We ran r2SCAN+U on double perovskite strontium iron niobate (I4/m) and found that its calculated least direct gap is 2.65 eV.
When Co2 O6 Sr3 (C2/c) is calculated with r2SCAN+U, the calculated least direct gap is 1.60 eV.